Computed values

formula  symmetry  theory  result
tetragonal Hg₄BeS₅  I-4, tetragonal  HSE  theoretical band-gap energy 1.21 eV
tetragonal MgZr₄N₅  I4/m, tetragonal  r²SCAN  density 6.49 g/cm3; energy above the convex hull of competing phases 13 meV/atom; cohesive energy 6.67 eV per atom; density of states at the Fermi energy 0.21 per eV per atom